Calculated properties

## tetragonal Fe2Ga2IrRhTi2 (P-4m2, No. 115)
DFT-r2SCAN results
mean Bader atomic volume of titanium: 8.8 Å^3
mean Bader atomic volume of iron: 12.8 Å^3
mean Bader atomic volume of rhodium: 18.1 Å^3
mean Bader atomic volume of iridium: 20.4 Å^3
mean Bader atomic volume of gallium: 11.8 Å^3

## orthorhombic Ba3LaSe4 (Cmmm, No. 65)
r²SCAN+rVV10 results
mean Bader atomic volume of barium: 28.2 Å^3
mean Bader atomic volume of lanthanum: 24.3 Å^3
mean Bader atomic volume of selenium: 39.8 Å^3

## orthorhombic Al4La3 (Cmcm, No. 63)
DFT-r2SCAN results
mean Bader atomic volume of lanthanum: 26.9 Å^3
mean Bader atomic volume of aluminum: 26.6 Å^3

## cubic BaH6LaMn (F-43m, No. 216)
DFT-r2SCAN results
mean Bader atomic volume of barium: 23.3 Å^3
mean Bader atomic volume of lanthanum: 22.1 Å^3
mean Bader atomic volume of manganese: 11.6 Å^3
mean Bader atomic volume of hydrogen: 8.7 Å^3

## La4AgAl (P21/m)
DFT-r2SCAN results
mean Bader atomic volume of lanthanum: 28.6 Å^3
mean Bader atomic volume of silver: 36.0 Å^3
mean Bader atomic volume of aluminum: 33.9 Å^3

## rhombohedral Bi3Mg4Na (R-3m, No. 166)
r²SCAN+rVV10 results
mean Bader atomic volume of sodium: 10.6 Å^3
mean Bader atomic volume of magnesium: 8.8 Å^3
mean Bader atomic volume of bismuth: 63.2 Å^3

## orthorhombic CoY4 (Fdd2, No. 43)
DFT-r2SCAN results
mean Bader atomic volume of yttrium: 27.9 Å^3
mean Bader atomic volume of cobalt: 35.8 Å^3

## hexagonal SiYZn (P-6m2, No. 187)
DFT-r2SCAN results
mean Bader atomic volume of yttrium: 16.1 Å^3
mean Bader atomic volume of zinc: 18.9 Å^3
mean Bader atomic volume of silicon: 23.7 Å^3

## TlUV2O8 (P-3m1)
r²SCAN+U results
mean Bader atomic volume of thallium: 30.4 Å^3
mean Bader atomic volume of uranium: 15.6 Å^3
mean Bader atomic volume of vanadium: 7.9 Å^3
mean Bader atomic volume of oxygen: 18.5 Å^3

## tetragonal Fe5Ti3 (P4/mmm, No. 123)
DFT-r2SCAN results
mean Bader atomic volume of titanium: 10.2 Å^3
mean Bader atomic volume of iron: 15.0 Å^3

## monoclinic K2Se4SrTh (P2/m, No. 10)
r²SCAN+rVV10 results
mean Bader atomic volume of potassium: 21.9 Å^3
mean Bader atomic volume of strontium: 19.4 Å^3
mean Bader atomic volume of thorium: 22.5 Å^3
mean Bader atomic volume of selenium: 41.8 Å^3

## LaY2Ag6 (P6/mmm)
DFT-r2SCAN results
mean Bader atomic volume of lanthanum: 22.6 Å^3
mean Bader atomic volume of yttrium: 17.2 Å^3
mean Bader atomic volume of silver: 24.8 Å^3